Calculated properties

With r²SCAN+rVV10, we obtain for rhombohedral Pb8S3SeTe4 (R-3m, no. 166) (remark: doubtful: it includes the strain energy of another functional's geometry) an alloy formation enthalpy from the R-3m parent compounds Pb2SeTe and Pb2STe of 1.989 meV/atom.